Simulation summary

compound	space group	method	formation energy [eV per atom]	experimental value
LiBO2	P2/c, monoclinic	r²SCAN+rVV10	-2.5	LiBO2 (monoclinic, P21/c): formation enthalpy -1019.2 kJ/mol (298 K)
Na2AgCl3	I4/mmm	r²SCAN+rVV10	-1.7	-
AlB2-type Ga2Ba	-	DFT (r2SCAN)	-0.6	-
cesium chromium oxide Cs2Cr7O16	P-42m, tetragonal	DFT (r2SCAN)	-2.1	-